Calculated properties

| formula | functional | work of separation [J/m²] | shortest distance across [Å] | interface dipole [eV] |
|---|---|---|---|---|
| GeO2(100) [P42/mnm]/GaF3(11-20) [R-3c] junction | r2SCAN+rVV10 | 1.77 | 1.90 | -0.61 |
| Immm CsS(011) on I-42m Zr3GeO8(101) | r2SCAN+rVV10 | 1.11 | 2.71 | -1.92 |